Simulation summary

GaB2N2P in No. 156, at 15 GPa; DFT (LDA); lattice constant a: 2.913 Å; lattice constant c: 7.272 Å; density: 4.670 g/cm³; mean distance to the nearest neighbour: 1.616 Å; shortest distance from P to its first shell of neighbours: 1.842 Å; longest distance from P to its first shell of neighbours: 1.842 Å
HfPtS4, sheet; HSE06@PBE; calculated smallest direct gap: 2.100 eV
AlSbFe2O6 in No. 146; r²SCAN0; largest spin moment on one atom: 4.190 μB
Ag6GaBi in No. 25, -0.75% (001) biaxial strain; DFT-PBEsol (remark: doubtful); energy relative to the unstrained cell: 0.660 meV/atom